First-principles data

bare CoSi2(111), ending in a Si-Co-Si trilayer, surface Co atom (bonded to 6 Si, and to C of the adsorbate; 0.1 Å below the adsorbate-free surface's top heavy atom) beside intact adsorbed CoCp(CO)2, coverage 0.91 per nm² | RPBE ΔSCF on r2SCAN+rVV10 geometries (remark: its lab check passed, but had no case like this; partly dissociated, with a bond stretched by over 18%) | Co 2p3/2 binding energy shift relative to the substrate peak: 0.27 eV